Crystal, Case, Method, Remark, Result
gaseous PH2(SH)⁺, "doublet, cation of: (sulfanyl)phosphine", ωB97X-D3(BJ), -, P(center)–H(ligand) distance 1.407 Å; P–S distance 2.018 Å; H–P–H angle 108 deg; θ_min(H–P–S) 105 deg; maximum H–P–S valence angle 110 deg
reaction NbI4(g) → NbI3(g) + I(g), -, B2GP-PLYP-D3(BJ)//ωB97X-D3(BJ), not checked against measurements, dissociation energy at 0 K 3.13 eV